(112̄0) KRhSe₂ surface (R3̄m), 7.7 Å thin film by HSE06 -> theoretical energy band gap 1.1 eV
Mg₅MnS₆ (C2/m), selenium replacing sulfur (SeS) (site 1 of 2), with 16.7% selenium by MS2 -> total spin moment ms of the cell 5 μ_B, largest local magnetic moment (spin contribution) 4.413 μ_B